Calculated properties

PET-MAD-S 1.6 (machine-learned potential) gives trigonal Ge₆SSe₃Te₂ [No. 156] a bulk modulus K of 32 GPa.